monoclinic HfO2(-111) hydroxylated to 2.3 bridged and 2.3 terminal OH groups/nm², surface Hf atom (bonded to 6 O, and to I of the adsorbate; 1.8 Å below the adsorbate-free surface's top heavy atom; one of 2 alike) beside intact adsorbed SiI4, surface coverage 0.76 nm⁻²; PBEsol ΔSCF on r2SCAN+rVV10 geometries (remark: its lab check passed, but had no case like this; partly dissociated, with a bond stretched by over 18%; its calibration, in a metal, may not carry over; at best metastable, as a reacted form is lower; less sure for a transition metal in a compound); binding energy Eb of the hafnium 4f7/2 level with respect to the vacuum level of the surface without adsorbates (calibrated to one measured line): 21.02 eV